When a free-standing (100) film of 7 cation layers cut from rock salt (Fm-3m) MgO (3×3 cell, bare, doped with 1 Ca for Mg per 79 Å² cell, dopants in the outermost cation layer) is calculated with r2SCAN+rVV10 (remark: not checked against measurements), the effective coordination number averaged over Ca sites is 4.7, the average bond length around calcium is 2.253 Å, the mean QTAIM charge of Ca is 1.53 e and the average bond vector change in regions remote from the dopants is 0.00 Å.